compound & space group & functional & result \\
\hline
cubic Co5FeS8 & F-43m, cubic & r²SCAN & rms atomic displacement of cobalt per Cartesian direction at 0 K 0.038 Å; rms atomic displacement of iron per Cartesian direction at 0 K 0.043 Å; rms atomic displacement of sulfur per Cartesian direction at 0 K 0.045 Å \\
orthorhombic InWO4 & Cmmm, orthorhombic & r2SCAN+U & rms atomic displacement of indium per Cartesian direction at 0 K 0.032 Å; rms atomic displacement of tungsten per Cartesian direction at 0 K 0.026 Å; rms atomic displacement of oxygen per Cartesian direction at 0 K 0.054 Å \\
trigonal lithium hexafluorogermanate & P321, trigonal & r²SCAN & rms atomic displacement of lithium per Cartesian direction at 0 K 0.091 Å; rms atomic displacement of germanium per Cartesian direction at 0 K 0.038 Å; rms atomic displacement of fluorine per Cartesian direction at 0 K 0.062 Å \\
La2Pt2O7 & Fd-3m & r²SCAN & rms atomic displacement of lanthanum per Cartesian direction at 0 K 0.033 Å; rms atomic displacement of platinum per Cartesian direction at 0 K 0.025 Å; rms atomic displacement of oxygen per Cartesian direction at 0 K 0.054 Å \\
orthorhombic ZnScCrO4 & Imma, orthorhombic & r2SCAN+U & rms atomic displacement of zinc per Cartesian direction at 0 K 0.041 Å; rms atomic displacement of scandium per Cartesian direction at 0 K 0.040 Å; rms atomic displacement of chromium per Cartesian direction at 0 K 0.036 Å; rms atomic displacement of oxygen per Cartesian direction at 0 K 0.051 Å \\
Hf2Se3S & Pmn21 & r2SCAN+rVV10 & rms atomic displacement of hafnium per Cartesian direction at 0 K 0.035 Å; rms atomic displacement of selenium per Cartesian direction at 0 K 0.040 Å; rms atomic displacement of sulfur per Cartesian direction at 0 K 0.048 Å \\
orthorhombic La3Pt4Zn4 & Immm, orthorhombic & r²SCAN & rms atomic displacement of lanthanum per Cartesian direction at 0 K 0.038 Å; rms atomic displacement of platinum per Cartesian direction at 0 K 0.036 Å; rms atomic displacement of zinc per Cartesian direction at 0 K 0.047 Å \\
orthorhombic Pt3Ge2 & Pnma, orthorhombic & r²SCAN & rms atomic displacement of platinum per Cartesian direction at 0 K 0.033 Å; rms atomic displacement of germanium per Cartesian direction at 0 K 0.040 Å \\
rhombohedral manganic sulfate & R-3, rhombohedral & r2SCAN+U & rms atomic displacement of manganese per Cartesian direction at 0 K 0.041 Å; rms atomic displacement of sulfur per Cartesian direction at 0 K 0.042 Å; rms atomic displacement of oxygen per Cartesian direction at 0 K 0.062 Å \\
BaFe2P2 & I4/mmm & r²SCAN & rms atomic displacement of barium per Cartesian direction at 0 K 0.040 Å; rms atomic displacement of iron per Cartesian direction at 0 K 0.042 Å; rms atomic displacement of phosphorus per Cartesian direction at 0 K 0.049 Å \\
orthorhombic palladium selenite & Pnma, orthorhombic & r²SCAN & rms atomic displacement of palladium per Cartesian direction at 0 K 0.036 Å; rms atomic displacement of selenium per Cartesian direction at 0 K 0.038 Å; rms atomic displacement of oxygen per Cartesian direction at 0 K 0.061 Å \\
zincblende zinc selenide & - & r²SCAN & rms atomic displacement of zinc per Cartesian direction at 0 K 0.048 Å; rms atomic displacement of selenium per Cartesian direction at 0 K 0.042 Å \\
orthorhombic YAsSe & Pnma, orthorhombic & r²SCAN & rms atomic displacement of yttrium per Cartesian direction at 0 K 0.038 Å; rms atomic displacement of arsenic per Cartesian direction at 0 K 0.042 Å; rms atomic displacement of selenium per Cartesian direction at 0 K 0.039 Å \\
orthorhombic TlAgThSe3 & Cmcm, orthorhombic & r2SCAN+rVV10 & rms atomic displacement of thallium per Cartesian direction at 0 K 0.051 Å; rms atomic displacement of silver per Cartesian direction at 0 K 0.049 Å; rms atomic displacement of thorium per Cartesian direction at 0 K 0.032 Å; rms atomic displacement of selenium per Cartesian direction at 0 K 0.045 Å \\
CaSnS2 & P21/m & r2SCAN+rVV10 & rms atomic displacement of calcium per Cartesian direction at 0 K 0.052 Å; rms atomic displacement of tin per Cartesian direction at 0 K 0.046 Å; rms atomic displacement of sulfur per Cartesian direction at 0 K 0.054 Å \\
NbS2Br2 & P-1 & r2SCAN+rVV10 & rms atomic displacement of niobium per Cartesian direction at 0 K 0.036 Å; rms atomic displacement of sulfur per Cartesian direction at 0 K 0.053 Å; rms atomic displacement of bromine per Cartesian direction at 0 K 0.046 Å \\
sulvanite copper niobium sulfide & - & r²SCAN & rms atomic displacement of copper per Cartesian direction at 0 K 0.051 Å; rms atomic displacement of niobium per Cartesian direction at 0 K 0.034 Å; rms atomic displacement of sulfur per Cartesian direction at 0 K 0.051 Å \\
monoclinic ordered In1.75Ga0.25O3 & C2/c, monoclinic & r²SCAN & rms atomic displacement of indium per Cartesian direction at 0 K 0.032 Å; rms atomic displacement of gallium per Cartesian direction at 0 K 0.037 Å; rms atomic displacement of oxygen per Cartesian direction at 0 K 0.053 Å \\
hexagonal La3UO6Cl3 & P63/m, hexagonal & r²SCAN & rms atomic displacement of lanthanum per Cartesian direction at 0 K 0.035 Å; rms atomic displacement of uranium per Cartesian direction at 0 K 0.027 Å; rms atomic displacement of oxygen per Cartesian direction at 0 K 0.059 Å; rms atomic displacement of chlorine per Cartesian direction at 0 K 0.058 Å \\
trigonal Ba3MgTaNbO9 & P3m1, trigonal & r²SCAN & rms atomic displacement of barium per Cartesian direction at 0 K 0.035 Å; rms atomic displacement of magnesium per Cartesian direction at 0 K 0.050 Å; rms atomic displacement of tantalum per Cartesian direction at 0 K 0.026 Å; rms atomic displacement of niobium per Cartesian direction at 0 K 0.031 Å; rms atomic displacement of oxygen per Cartesian direction at 0 K 0.058 Å \\
rhombohedral Cu2Cr3HfSe8 & R-3m, rhombohedral & r²SCAN & rms atomic displacement of copper per Cartesian direction at 0 K 0.048 Å; rms atomic displacement of chromium per Cartesian direction at 0 K 0.044 Å; rms atomic displacement of hafnium per Cartesian direction at 0 K 0.037 Å; rms atomic displacement of selenium per Cartesian direction at 0 K 0.041 Å \\
orthorhombic ZnNi4O5 & Immm, orthorhombic & r2SCAN+U & rms atomic displacement of zinc per Cartesian direction at 0 K 0.040 Å; rms atomic displacement of nickel per Cartesian direction at 0 K 0.037 Å; rms atomic displacement of oxygen per Cartesian direction at 0 K 0.053 Å \\
Fe2WO6 & Pbcn & r2SCAN+U & rms atomic displacement of iron per Cartesian direction at 0 K 0.039 Å; rms atomic displacement of tungsten per Cartesian direction at 0 K 0.027 Å; rms atomic displacement of oxygen per Cartesian direction at 0 K 0.053 Å \\
monoclinic Ag2AuAlF6 & C2/m, monoclinic & r²SCAN & rms atomic displacement of silver per Cartesian direction at 0 K 0.046 Å; rms atomic displacement of gold per Cartesian direction at 0 K 0.037 Å; rms atomic displacement of aluminum per Cartesian direction at 0 K 0.047 Å; rms atomic displacement of fluorine per Cartesian direction at 0 K 0.067 Å \\
rhombohedral CaGa2As2 & R-3m, rhombohedral & r²SCAN & rms atomic displacement of calcium per Cartesian direction at 0 K 0.054 Å; rms atomic displacement of gallium per Cartesian direction at 0 K 0.044 Å; rms atomic displacement of arsenic per Cartesian direction at 0 K 0.041 Å \\
orthorhombic Ga4BiAs3 & Amm2, orthorhombic & r2SCAN+rVV10 & rms atomic displacement of gallium per Cartesian direction at 0 K 0.044 Å; rms atomic displacement of bismuth per Cartesian direction at 0 K 0.035 Å; rms atomic displacement of arsenic per Cartesian direction at 0 K 0.041 Å \\
tetragonal Zn3P2S8 & P-4n2, tetragonal & r²SCAN & rms atomic displacement of zinc per Cartesian direction at 0 K 0.049 Å; rms atomic displacement of phosphorus per Cartesian direction at 0 K 0.047 Å; rms atomic displacement of sulfur per Cartesian direction at 0 K 0.055 Å \\
β-cadmium diphosphide & P43212, tetragonal & r²SCAN & rms atomic displacement of cadmium per Cartesian direction at 0 K 0.044 Å; rms atomic displacement of phosphorus per Cartesian direction at 0 K 0.050 Å \\
Al2SiS & I-42d & r²SCAN & rms atomic displacement of aluminum per Cartesian direction at 0 K 0.055 Å; rms atomic displacement of silicon per Cartesian direction at 0 K 0.052 Å; rms atomic displacement of sulfur per Cartesian direction at 0 K 0.051 Å \\
trigonal Li3GdSb2 & P-3m1, trigonal & r²SCAN & rms atomic displacement of lithium per Cartesian direction at 0 K 0.096 Å; rms atomic displacement of gadolinium per Cartesian direction at 0 K 0.037 Å; rms atomic displacement of antimony per Cartesian direction at 0 K 0.039 Å \\
CaMn2O4 marokite & - & r2SCAN+U & rms atomic displacement of calcium per Cartesian direction at 0 K 0.045 Å; rms atomic displacement of manganese per Cartesian direction at 0 K 0.040 Å; rms atomic displacement of oxygen per Cartesian direction at 0 K 0.055 Å \\
orthorhombic RbSm2CuS4 & Cmcm, orthorhombic & r²SCAN & rms atomic displacement of rubidium per Cartesian direction at 0 K 0.050 Å; rms atomic displacement of samarium per Cartesian direction at 0 K 0.035 Å; rms atomic displacement of copper per Cartesian direction at 0 K 0.052 Å; rms atomic displacement of sulfur per Cartesian direction at 0 K 0.052 Å \\